Simulation summary

compound & system & method & remark & normal kinetic energy of the departing fragment at 13.3 fs [eV] & normal kinetic energy of the departing fragment at 28.3 fs [eV] & normal kinetic energy of the departing fragment at 43.3 fs [eV] & normal kinetic energy of the departing fragment at 62.8 fs [eV] & normal kinetic energy of the departing fragment at 85.3 fs [eV] & normal kinetic energy of the departing fragment at 118.3 fs [eV] \\
\hline
hydroxylated monoclinic HfO2(001), with 7.6 bridging OH per nm², then modified (OH replaced by F: 5.7 per nm²) & recoil ejection of HfF from the surface, Hf at z_top − 1.16 Å (z_top = highest atom), HfF kicked as one unit along the outward normal with its shared ligands, bonded to the surface via 4 Hf-O, 1 Hf-F and 1 F-Hf, A = 1.06 nm², T = 0 K, 16.4 eV recoil, single trajectory, fragment = kicked atoms + ligands that went with them − any that came off & r²SCAN molecular dynamics & may be off, as the trajectory didn't conserve energy well & 14.16 & 11.11 & 8.74 & 6.12 & 3.10 & 2.12 \\